{"compound": "RbCl2F", "space_group": "No. 8", "method": "r²SCAN", "remark": "doubtful", "directional harmonic mean hole mass ⟨1/mh*⟩⁻¹ [mₑ]": 4.430}
{"compound": "Ga5Al3Se7S", "space_group": "P3m1", "method": "r2SCAN+D3(BJ)", "enthalpy of formation [eV per atom]": -0.75}
{"compound": "HfCu8In3", "space_group": "No. 156", "method": "r²SCAN", "near-Fermi-level density of states (DOS, window half-width ≈ 0.4 eV) [states/eV per atom]": 0.312}
{"compound": "YPdBC", "system": "(100) film, about 9 Å thick (on the ordered crystal's own axes), with Cu for the outermost Pd", "method": "HSE06", "work function Φ [eV]": 3.17}
{"compound": "Cs2TiSb2", "space_group": "No. 72", "system": "neutral point defect V(Cs), 30-atom cell", "method": "HSE06", "calculated largest energy gap near the Fermi level [eV]": 0.604, "calculated highest occupied to lowest unoccupied eigenvalue gap [eV]": 0.000}
{"compound": "Pd2Al", "space_group": "Pnma", "system": "Li substituting for Al, 1 in 8", "method": "GGA-PBEsol", "near-Fermi-level density of states (DOS, window half-width ≈ 0.4 eV) [states/eV per atom]": 0.352}
{"compound": "two-layer pseudowollastonite (monocalcium silicate)", "measured": "formation enthalpy = -389.2 kcal/mol (pseudowollastonite, 298 K)", "method": "TM", "remark": "doubtful: it includes the strain energy of another functional's geometry", "enthalpy of formation [eV per atom]": -3.10}
{"compound": "GeSi2", "space_group": "No. 53", "system": "(001)-oriented surface, 5.5 Å film, hydrogen-capped", "method": "GGA-PBEsol", "calculated lowest direct band-gap energy E_dir [eV]": 1.674}